Calculated properties

RhSe (space group R3m) was studied in r2SCAN, where its plasma frequency equals 3.28 eV, its rms Fermi velocity equals 4.04 ×10⁵ m/s, its resistivity times mean free path equals 19.6 ×10⁻¹⁶ Ω m², its lowest plasma frequency equals 2.44 eV, its highest plasma frequency equals 4.51 eV and its resistivity times mean free path along best axis equals 11.4 ×10⁻¹⁶ Ω m².